Computed values

[BEEF-vdW] tetragonal ordered In0.5Ga0.25Al0.25As in P-4m2, tetragonal: formation energy = -0.29 eV/atom
[GGA-PBEsol] monoclinic Hf-Cr-Mn-Fe compound Hf2CrMn2Fe in C2/m, monoclinic: formation energy = -0.27 eV/atom
[GGA-PBEsol] trigonal HfSi5C4Ge2 in P3m1, trigonal: formation energy = 0.14 eV/atom
[rev-vdW-DF2] monoclinic Ba4NaCuO6 (barium sodium copper oxide) in C2/m, monoclinic (remark: doubtful: it includes the strain energy of another functional's geometry): formation energy = -2.27 eV/atom
[DFT-LDA] rhombohedral CaCdZn2Te4 (calcium cadmium zinc telluride) in R3m, rhombohedral (remark: doubtful: it includes the strain energy of another functional's geometry): formation energy = -0.54 eV/atom
[HSE06 hybrid DFT] rhombohedral ordered Hg0.8Zn0.2S0.8Se0.2 in R3m, rhombohedral: formation energy = -0.38 eV/atom
[rVV10] monoclinic ZrSn2S2Se4 in C2/m, monoclinic: formation energy = -0.66 eV/atom
[BEEF-vdW] tetragonal Pb2BiNbO6 (lead bismuth niobium oxide) in P4/mmm, tetragonal: formation energy = -1.53 eV/atom